Simulation summary

Q: What does HSE06 give for double perovskite Sr2AlTaO6 (Fm-3m) (+1.2% uniaxial strain along [001])?
A: The calculated band-gap energy is 5.21 eV.